Computed values

crystal & space group & method & result \\
\hline
orthorhombic BaLa14Y & Amm2 & r2SCAN & mean net atomic charge of Ba from Bader analysis 0.47 e; mean net atomic charge of La from Bader analysis -0.03 e; mean net atomic charge of Y from Bader analysis 0.02 e \\
BaRhZn2 & R3m & r2SCAN & mean net atomic charge of Ba from Bader analysis 1.18 e; mean net atomic charge of Rh from Bader analysis -1.09 e; mean net atomic charge of Zn from Bader analysis -0.05 e \\
orthorhombic Na2BaTi2Si4O14 & Ima2 & r2SCAN & mean net atomic charge of Na from Bader analysis 0.90 e; mean net atomic charge of Ba from Bader analysis 1.66 e; mean net atomic charge of Ti from Bader analysis 2.34 e; mean net atomic charge of Si from Bader analysis 3.34 e; mean net atomic charge of O from Bader analysis -1.54 e \\
LiTlBi2O6 & R3 & r2SCAN & mean net atomic charge of Li from Bader analysis 0.91 e; mean net atomic charge of Tl from Bader analysis 1.56 e; mean net atomic charge of Bi from Bader analysis 2.28 e; mean net atomic charge of O from Bader analysis -1.17 e \\
orthorhombic Sc6FeRh5 & Immm & r2SCAN & mean net atomic charge of Sc from Bader analysis 1.53 e; mean net atomic charge of Fe from Bader analysis -1.08 e; mean net atomic charge of Rh from Bader analysis -1.63 e \\
Ag3AlS3 & P21/c & r2SCAN & mean net atomic charge of Ag from Bader analysis 0.42 e; mean net atomic charge of Al from Bader analysis 2.34 e; mean net atomic charge of S from Bader analysis -1.20 e \\
NaCl-type thorium monosulfide & - & r2SCAN & mean net atomic charge of Th from Bader analysis 1.74 e; mean net atomic charge of S from Bader analysis -1.74 e \\
orthorhombic Pd3SbTe & Pmc2_1 & r2SCAN & mean net atomic charge of Pd from Bader analysis -0.23 e; mean net atomic charge of Sb from Bader analysis 0.54 e; mean net atomic charge of Te from Bader analysis 0.14 e \\
monoclinic PtIn5 & P2_1/m & r2SCAN & mean net atomic charge of Pt from Bader analysis -1.32 e; mean net atomic charge of In from Bader analysis 0.26 e \\
cubic Ca3Rh4Ga4 & I-43m & r2SCAN & mean net atomic charge of Ca from Bader analysis 1.41 e; mean net atomic charge of Rh from Bader analysis -1.00 e; mean net atomic charge of Ga from Bader analysis -0.06 e \\
cubic LiBa2CuH6 & Fm-3m & r2SCAN & mean net atomic charge of Li from Bader analysis 0.86 e; mean net atomic charge of Ba from Bader analysis 1.35 e; mean net atomic charge of Cu from Bader analysis 0.34 e; mean net atomic charge of H from Bader analysis -0.65 e \\
orthorhombic Sr6Mg2In & Fmmm & r2SCAN & mean net atomic charge of Sr from Bader analysis 0.96 e; mean net atomic charge of Mg from Bader analysis -1.74 e; mean net atomic charge of In from Bader analysis -2.30 e \\
orthorhombic CuAuAl & Ama2 & r2SCAN & mean net atomic charge of Cu from Bader analysis -0.27 e; mean net atomic charge of Au from Bader analysis -1.54 e; mean net atomic charge of Al from Bader analysis 1.81 e \\
cotunnite (lead chloride) & - & r²SCAN+rVV10 & mean net atomic charge of Pb from Bader analysis 1.37 e; mean net atomic charge of Cl from Bader analysis -0.68 e \\
trigonal TlMgPuCl6 & P-31c & r²SCAN+U & mean net atomic charge of Tl from Bader analysis 0.81 e; mean net atomic charge of Mg from Bader analysis 1.74 e; mean net atomic charge of Pu from Bader analysis 2.07 e; mean net atomic charge of Cl from Bader analysis -0.77 e \\
rhombohedral NdMg2Ni9 & R-3m & r2SCAN & mean net atomic charge of Nd from Bader analysis 1.49 e; mean net atomic charge of Mg from Bader analysis 1.59 e; mean net atomic charge of Ni from Bader analysis -0.52 e \\